Simulation summary

- hexagonal LaNi4B (P6/mmm), structure optimized with r2SCAN: LAK ballistic conductance per unit area across the (0001) plane 0.658 ×10¹⁵ S/m², ballistic conductance per unit area across the (10-10) plane 0.296 ×10¹⁵ S/m², ballistic conductance per unit area across the (11-20) plane 0.296 ×10¹⁵ S/m², ballistic conductance per unit area across the (10-11) plane 0.445 ×10¹⁵ S/m²
- L12 ScRh3, structure optimized with r2SCAN: r2SCAN + Boltzmann transport with a constant mean free path (remark: this method missed its lab check; the mean Hall coefficient's sign depends on the scattering that is assumed; the bands' parts of the mean Hall coefficient nearly cancel, so unequal scattering could change even its sign) ordinary RH at 295 K (low-field limit, negative if electron-like) -0.196 ×10⁻¹⁰ m³/C
- trimethylaluminum (TMA) adsorbed on clean Mo(110), associative (non-dissociative) adsorption at 0.89 nm⁻²: r2SCAN+rVV10 (remark: at best metastable, as a reacted form is lower in r2SCAN+rVV10; some Bader basins are ill defined) sum of the net atomic Bader charges over the adsorbate -0.09 e
- SiCl3CH2CHCH2 adsorbed on Ni-terminated δ-Ni2Si(100) (axes b < a < c): detailed balance with unit sticking on rev-vdW-DF2 (remark: this method missed its lab check on binding energies) log₁₀ of the desorption rate coefficient in s⁻¹ at 200 °C 1.0, log₁₀ of the desorption rate coefficient in s⁻¹ at 300 °C 4.1, log₁₀ of the desorption rate coefficient in s⁻¹ at 400 °C 6.2
- Ga-Zn-O in the amorphous phase (Ga:Zn at. ratio 1:2), Zn atom (neighbours O at 2.05, 2.06, 2.09 and 2.12 Å; H at 1.64 Å; nearest metal Ga at 2.81 Å; 1.64 Å from the defect) at interstitial H (charge -1; as H on metal; nearest metals Zn at 1.6 Å, Zn at 1.8 Å, Ga at 2.8 Å, Ga at 2.9 Å and Ga at 3.1 Å): r2SCAN ΔSCF (remark: not checked against measurements; a learned potential made the glass; usually not the lowest form at this charge; without the cell's charged background, about 0.2 eV higher per unit of positive charge) XPS chemical shift ΔEb of the Zn 2p level relative to its mean in the defect-free film -0.28 eV
- quartz (silica) (P3221), As_O, charge +1, atom: Si with 3 O at 1.60 to 1.62 Å and 1 As at 2.34 Å, 2.3 Å from the defect: r2SCAN ΔSCF (remark: such values missed their lab check; the ground state's spin is unsure; the frozen core may make Si's shifts 10 to 20% too large) Si 2p binding energy shift with respect to the pristine bulk 0.35 eV, initial-state component of the silicon 2p XPS chemical shift, referenced to the defect-free host 1.01 eV, core-hole screening component of the silicon 2p XPS chemical shift vs. the defect-free crystal -0.66 eV
- the gas-phase protolysis Rh(acac)(cod) + CH3OH → Rh(CH3O)(cod) + Hacac, Hacac: acetylacetone (enol), acac: acetylacetonate, cod: 1,5-cyclooctadiene: collision-limit rate theory on ωB97M-V//ωB97X-D3(BJ) (remark: this method missed its lab check on rates; no saddle was found, and the real rate may be far lower) common logarithm of an upper bound on the second-order rate coefficient in cm³ molecule⁻¹ s⁻¹ at 100 °C in the infinite-pressure limit -27.0, common logarithm of an upper bound on the second-order rate coefficient in cm³ molecule⁻¹ s⁻¹ at 200 °C in the infinite-pressure limit -22.9, common logarithm of an upper bound on the second-order rate coefficient in cm³ molecule⁻¹ s⁻¹ at 300 °C in the infinite-pressure limit -20.3, common logarithm of an upper bound on the second-order rate coefficient in cm³ molecule⁻¹ s⁻¹ at 400 °C in the infinite-pressure limit -18.4
- amorphous InGaZnO4 quenched at 3 K/ps, O atom (bonded to 1 In, 1 Ga and 2 Zn; 3.37 Å from the defect) at an O vacancy (charge 0; the missing O was bonded to 1 In, 1 Ga and 2 Zn; nearest metals Zn at 1.7 Å, Ga at 1.8 Å, Zn at 2.3 Å, In at 2.4 Å and Zn at 2.9 Å): DFT-r2SCAN (remark: such values missed their lab check; a learned potential made the glass) C_Q (e²qQ/h) of ¹⁷O 1.82 MHz, electric field gradient asymmetry parameter 0.32
- otherwise H-terminated Si(001)-(2×1), reaction SiH2CH3* + H* → SiH2* + CH4(g) (elimination from an adsorbed fragment; the group's CH3 leaves with the other site's H) at the two atoms of one dimer (Ge-SiH2CH3 and Ge-H), A = 2.36 nm² per surface cell: rev-vdW-DF2//r2SCAN+rVV10 (remark: not checked against measurements) reaction energy to the separated products at the best site found 0.86 eV
- β-Si3N4 (P63/m), N on Si's site, charge -1, C1 symmetry: PBEsol at r2SCAN's lattice (remark: the defect has a further local mode, which wasn't calculated) mean separation of the defect's nitrogen atom from 2 neighbouring nitrogen atoms 1.353 angstrom
- gaseous NHCl2⁺, doublet, cation of: dichloroamine: ωB97X-D3(BJ) r(N-H) 1.023 angstrom, N(center)–Cl(ligand) distance 1.620 angstrom, Cl–N–Cl angle 123 degrees, bond angle ∠(Cl–N–H) 118 degrees
- cubic RuTi (Pm-3m), Co diffusion by exchange with a vacancy, Ti-site species + V_Ti pair, chemical-potential range cut off by elemental precipitation or spontaneous vacancies, stability against other compounds not imposed: PBEsol on r2SCAN geometries (remark: the same calculation in r2SCAN missed its lab check; an upper bound; diffusion in real samples may be far faster) Q with thermal equilibrium vacancies (Ru-rich limit) 5.08 eV, Q with thermal equilibrium vacancies (Ti-rich limit) 6.59 eV
- electron-attachment-induced cleavage of vapor-phase SiH2(NSi2H6) into neutral SiH(NSi2H6) and the atomic hydrogen anion: B2GP-PLYP-D3(BJ)//ωB97X-D3(BJ) (remark: not checked against measurements) reaction threshold energy from thermochemistry at 0 K 1.80 eV
- HfO2(-111) (monoclinic, hydroxylated, terminal OH 2.3/nm², bridging OH 2.3/nm²), band of the antisymmetric Mo-C stretch of C bonded to Mo and O (mixed with the skeletal bend at Mo bonded to five C and O; skeletal bend at C bonded to Mo and O; the lower in wavenumber of 2 such; one mode per cell) at the reacting site after the step Mo(CO)6 → Mo(CO)5* + CO, in-plane cell area of 1.3 nm²: r2SCAN+rVV10 (remark: not checked against measurements; the product may have lower forms) per-cell infrared absorption intensity for light polarized normal to the surface 2.0 km/mol
- interstitial C near the interface of SiO2 with the polar 4H-SiC faces, (0001) and (000-1), Δz = 0.5 Å into 4H-SiC from interface 1 (SiO2 on the (0001) Si face), bonded to 2 C + 1 Si when q = +2 and to 1 C + 3 Si when q = -2: DFT-r2SCAN (remark: one site in one model; shallow levels aren't counted; a lower state of another sort isn't counted) stable charge state in the p-type limit (EF at the top of the 4H-SiC valence band) 2 e, q(EF = EC), 4H-SiC -1 e
- acetic acid adsorbed on amorphous Si2N2O with 1.7 NH2, 3.4 OH and 3.4 NH per nm², associative (non-dissociative) adsorption at 0.85 nm⁻²: r2SCAN+rVV10 (remark: one small patch, and a learned potential made the glass; the surface is metastable, as it has a lower form) deformation energy of the surface 0.15 eV, E(adsorbate in adsorbed geometry) − E(relaxed free adsorbate) 0.15 eV, interaction energy of the deformed adsorbate and surface -1.35 eV, dispersion component of the adsorption energy from the nonlocal correlation functional -0.26 eV
- [1-210](30-31) STGB of hcp Zr: DFT-PBEsol (remark: the same calculation in r2SCAN missed its lab check; a lower structure may exist; may depend on the cell's size) σGB (grain boundary energy) 0.474 J/m2
- a-InGaZnO (In:Ga:Zn = 4:2:3), In atom (bonded to 4 O; to 5 O without the defect; 3.82 Å from the defect) at an O vacancy holding one H (charge -1; as H on metal; the missing O was bonded to 1 In, 1 Ga and 2 Zn; nearest metals Ga at 1.7 Å, Zn at 2.1 Å, In at 2.5 Å, Zn at 2.9 Å and Zn at 3.5 Å): HSE06 on r2SCAN geometries (remark: such values missed their lab check, which had only other elements; a learned potential made the glass; it may ionize in a larger cell; metals trap two of the electrons, and in HSE06 such forms are almost never as stable as charge +1) ¹¹⁵In nuclear quadrupole coupling constant (C_Q) 272 MHz
- cubic titanium nitride (Fm-3m), V_N–B complex, B with 6 Ti neighbors, incl. vacancy formation, μ_B from α-B, μ_N from elemental N: RPBE on rescaled r2SCAN geometries (remark: not checked against measurements) solution energy E_sol excluding zero-point energy 1.95 eV
- Ti at the Mo(110)/β-Si3N4(0001) coincidence interface, area per solute 1.05 nm², supercell with 15:2 surface cells, rotation angle 19.5°, in-plane strains in Si3N4 of 3.6% and 1.5%: RPBE (remark: not checked against measurements; an idealized interface, with no sites tried inside the Si3N4) solute binding energy at the most stable site relative to a substitutional site in bulk Mo, negative if bound -0.56 eV
- gas-phase reaction Al(CH2CHCH2)Cl2 → AlHCl2 + CH2CCH2: r2SCAN-D4//PBE0-D3(BJ) (remark: not checked against measurements) molar enthalpy of reaction at 298 K 171.5 kJ/mol
- In-Zn-O in the amorphous phase (In:Zn at. ratio 5:1), H atom (neighbours In at 1.87 Å (which has 5 O), In at 1.99 Å (4 O); nearest O at 2.43 and 2.67 Å) at an O vacancy holding one H (charge -1; as H on metal; the missing O was bonded to 3 In; nearest metals In at 1.9 Å, In at 2.0 Å, In at 2.4 Å, In at 2.7 Å and Zn at 4.0 Å): DFT-r2SCAN (remark: such values missed their lab check, which had only other elements; a learned potential made the glass; the structure isn't a minimum in HSE06; it may ionize in a larger cell; metals trap two of the electrons, and in HSE06 such forms are almost never as stable as charge +1) ²H quadrupolar coupling constant (C_Q) 0.036 MHz, electric field gradient asymmetry parameter 0.88
- gaseous ZnEt(SH), name: ethyl(sulfanyl)zinc: PBE0-D3(BJ)//ωB97X-D3(BJ) (remark: not checked against measurements) IE_v 9.21 eV, adiabatic IP 8.88 eV, EA_adiab 0.11 eV, anion vertical detachment energy 0.97 eV
- the gas-phase reaction Pd(hfac)2 + HF → PdF(hfac) + Hhfac, hfac: hexafluoroacetylacetonato: transition-state theory on ωB97M(2)//PBE0-D3(BJ) (remark: not checked against measurements; the saddle lies below the separated products; the barrier from the reactants' complex may be much higher) common logarithm of the pseudo-unimolecular rate constant in s⁻¹ at 200 °C with the co-reactant at 100 Pa -9.9, common logarithm of the pseudo-unimolecular rate constant in s⁻¹ at 300 °C with the co-reactant at 100 Pa -6.2, common logarithm of the pseudo-unimolecular rate constant in s⁻¹ at 400 °C with the co-reactant at 100 Pa -3.7